We ran HSE06 + Boltzmann transport with a constant relaxation time on Zr3Pd4 (space group R-3) (r2SCAN structure) (remark: the same calculation in r2SCAN missed its lab check on Hall coefficients for a constant mean free path; a component's sign depends on the scattering that is assumed) and found that its low-field ordinary Hall constant at 295 K for a field applied along the a direction (positive if hole-like) is 2.42 ×10⁻¹⁰ m³/C, its low-field ordinary RH (295 K, H ∥ c) is -2.53 ×10⁻¹⁰ m³/C and its ordinary RH at 295 K (low-field limit, directional average, negative if electron-like) is 0.766 ×10⁻¹⁰ m³/C.
We ran LAK + Boltzmann transport with a constant relaxation time on Pd₅SnP (space group No. 123) (r2SCAN-optimized geometry) (remark: the same calculation in r2SCAN missed its lab check on Hall coefficients for a constant mean free path; the mean Hall coefficient's sign depends on the scattering that is assumed) and found that its low-field ordinary Hall constant at 295 K for a field applied along the a direction (positive if hole-like) is 1.96 ×10⁻¹⁰ m³/C, its low-field ordinary RH (295 K, H ∥ c) is -0.820 ×10⁻¹⁰ m³/C and its ordinary RH at 295 K (low-field limit, directional average, negative if electron-like) is 1.03 ×10⁻¹⁰ m³/C.
When CsCl-type OsAl is calculated with RPBE + Boltzmann transport with electron-phonon scattering (remark: the same calculation in r2SCAN missed its lab check on Hall coefficients for a constant mean free path), the weak-field ordinary Hall coefficient at 295 K is 1.25 ×10⁻¹⁰ m³/C and the phonon-limited Hall mobility μH at 295 K is 18 cm2/V·s.
We ran HSE06 + Boltzmann transport with a constant relaxation time on La₂TeI₂ (space group No. 166) (r2SCAN-optimized geometry) (remark: the same calculation in r2SCAN missed its lab check on Hall coefficients for a constant mean free path; without dispersion, so weakly bound layers or chains may lie too far apart; the mean Hall coefficient's sign depends on the scattering that is assumed; so anisotropic that a polycrystal's value can lie far from the mean; numerically unsure, as it hardly conducts in one direction) and found that its low-field ordinary Hall constant at 295 K for a field applied along the a direction (positive if hole-like) is 9.83 ×10⁻¹⁰ m³/C, its low-field ordinary RH (295 K, H ∥ c) is 0.056 ×10⁻¹⁰ m³/C and its ordinary RH at 295 K (low-field limit, directional average, negative if electron-like) is 6.57 ×10⁻¹⁰ m³/C.